Computed values

Crystal, System, Method, Result
B3 aluminum arsenide, "Hᵢ center, in the q = +1 charge state", DFT (r2SCAN), distance between H and its nearest As neighbour 1.54 angstrom; distance between H and its nearest Al neighbour 1.83 angstrom; interatomic distance r_H–Al (2nd nearest Al) 3.16 angstrom; distance from H to each of its 3rd to 4th closest Al neighbors 3.18 angstrom; H–As distance (2nd to 3rd nearest As atoms) 3.22 angstrom; interatomic distance r(H–As) to the 4th closest As atom 3.24 angstrom
c-boron arsenide, "Hᵢ center, in the q = -1 charge state", DFT (r2SCAN), distance from H to each of its 4th through 6th closest As neighbors 2.51 angstrom; k_stretch(H–As) for the 4th–6th nearest As 0.7 eV/Å²